DFT results

[PET-OMat-S (machine-learned potential)] AlNaSe2 [#160]: enthalpy of formation = -1.0 eV per atom
[DD-r²SCANH] K2TaSBr5 [I4mm]: calculated band gap = 3.8 eV